When an F atom (bonded to C, and to Hf of the surface) of intact adsorbed CHF3 on monoclinic HfO2(-111) fluorinated to 18.3 F atoms/nm² (at a coverage of 0.76/nm²) is calculated with r2SCAN on r2SCAN+rVV10 geometries (remark: the surface is metastable, as it has a lower form), the Bader charge of F (ground state) is -0.68 e, the Bader charge of F (with the core hole, counting its charge) is 0.04 e and the adsorbate's gain of Bader electrons with the core hole (which overstates the charge transfer) is 0.07.
We ran ωB97M-V/C-PCM//B3LYP-D4 on the aqueous cleavage of the Sn-O bond of Sn(OH)3-OIn(OH)2(H2O) (a cluster model of an oxide of In, Ga, Zn or Sn, such as IGZO or ITO) by H2O2 (keeping its O-O bond) (with 3 extra explicit water molecules and 1 M etchant, route where the new group first attaches to the metal) (remark: this method missed its lab check; the change with temperature is unreliable; the metal has fewer neighbors than in many solids, so may react far more easily than its film; the metal may hold too few waters; ωB97M-V's barriers on metals are below measured ones; forms with a further bridge, which can be much lower, were left out) and found that its log10 of the Eyring rate per bond in s⁻¹ (80 °C, 1 mol/L of etchant) is 4.7.
We ran DD-PBE0 on HSE06 geometries on the phosphorus–aluminum complex (P_Ge–Al_Ge) in alpha-quartz GeO2 [P3_121] (charge +1, spin 1/2, about C1 symmetry, nucleus: Al with 4 O at 1.69 to 1.85 Å, part of the defect, 1.85 Å from the atom with the most spin) (remark: HSE06, which gave the structure, may spread the hole too far) and found that its net spin on the atom (in its Voronoi cell) is -0.011 electrons.
We ran GGA-PBEsol on randomly placed N atoms on Ni sites in Ni2Al3 [P-3m1] (6.0 per 100 lattice sites, or 15% of the Ni sites) (remark: many defects may have changed form on relaxing) and found that its shortest distance from N to the nearest N is 2.78 Å, its shortest distance from N to the nearest Ni is 3.08 Å, its shortest distance from N to the nearest Al is 1.83 Å, its shortest distance from Ni to the nearest Ni is 2.54 Å, its shortest distance from Ni to the nearest Al is 2.27 Å and its shortest distance from Al to the nearest Al is 2.54 Å.
We ran HSE on a cobalt-for-lanthanum substitution (Co_La) in hexagonal La2O3 [P-3m1] (charge -2, spin 1, about C1 symmetry, nucleus: Co with 3 O at 1.91 to 2.29 Å and 2 La at 3.08 to 3.10 Å, part of the defect and with the most spin) and found that its net spin on the atom (in its Voronoi cell) is 1.994 electrons, its net s spin on the atom (in its PAW sphere) is 0.009 electrons, its net p spin on the atom (in its PAW sphere) is 0.015 electrons and its net d spin on the atom (in its PAW sphere) is 1.974 electrons.
When GaAlAs2 (P-4m2) with Se on 3.12% of the As sites (6.8×10²⁰ cm⁻³) (ordered alloy, periodic array of neutral dopants, at the undoped r2SCAN lattice, no spin-orbit coupling) is calculated with LAK on r2SCAN geometries (remark: not checked against measurements), the energy of the conduction valley at Γ relative to the band edge (undoped host) is 0.143 eV, the change on doping in the energy of the conduction valley at Γ relative to the band edge is -0.010 eV, the energy of the conduction valley at 0.94 of the way from Γ to M relative to the band edge (undoped host) is 0.248 eV and the change on doping in the energy of the conduction valley at 0.94 of the way from Γ to M relative to the band edge is 0.025 eV.
When an O atom (bonded to 1 Ga and 2 Zn at 1.81 to 1.91 Å) in amorphous indium gallium zinc oxide with an atomic ratio of In:Ga:Zn = 3:1:1 (pristine structure from quench run 6) is calculated with LAK on r2SCAN geometries (remark: such values missed their lab check; a learned potential made the glass), the quadrupole coupling C_Q of ¹⁷O is 4.83 MHz.
When the hydrogen–nitrogen complex (H_i–N_O) in β-Ga2O3 [C2/m] (O site in a shell of 3 Ga, mean radius 1.87 Å, charge states +2 and +1 with net moments of 0 μB and 1 μB respectively, the +1 state being metastable) is calculated with DD-r2SCAN (remark: one charge is never the lowest (negative U); the pair isn't bound at some charges), the mass-weighted displacement ΔQ between the charge states (+2/+1) is 4.21 amu^½ Å and the largest displacement of an atom between the charge states (+2/+1) is 0.58 Å.
When GaN (hexagonal, P63mc) with 6.25% Pb occupancy on the Ga site (2.7×10²¹ cm⁻³) (periodic neutral impurities, r2SCAN lattice of the undoped host, spin-orbit coupling neglected) is calculated with HSE06 on r2SCAN geometries (remark: not checked against measurements; unreliable, as the coarse k-mesh may polarize the carriers falsely; its carriers are neither clearly free nor bound), the magnetic moment per dopant is 0.82 μB, the magnetic moment on Pb is 0.19 μB and the magnetic moment on Pb's neighbors is 0.49 μB.
We ran r2SCAN+rVV10 on the removal of one surface atom as Si(g) on clean Si0.5Ge0.5(100)-p(2×2) with asymmetric dimers after uptake of 6.5 O/nm² (1.23 nm² surface cell) (remark: not checked against measurements; a rebuilt layer, which a real surface needn't reach; an upper bound; one random arrangement of the alloy) and found that its removal energy (at the easiest site found, with any ligands taken from the surface) is 6.14 eV.
When Mo_6 cluster on the clean m-ZrO2(-111) surface (most stable structure located, not reacted with the substrate) is calculated with HSE06+D3(BJ)//r2SCAN+rVV10 (remark: the same calculation in r2SCAN+rVV10 missed its lab check; rests on an intact structure that is metastable against reacting with the surface), the binding energy per atom against isolated adatoms (positive if bound) is 2.25 eV.
We ran r²SCAN on Li on Zn's site next to interstitial Li in wurtzite ZnO [P63mc] (charge 0, Cs symmetry, atom: the defect's Li with the shorter distance to its nearest O, with 3 O, 1 Li and 4 Zn as neighbours) (remark: the structure may be metastable in r2SCAN) and found that its on-site force constant (stiffest axis, with all other atoms held) is 9.26 eV/Å², its on-site force constant (middle axis, with all other atoms held) is 4.21 eV/Å² and its on-site force constant (softest axis, with all other atoms held) is 3.11 eV/Å².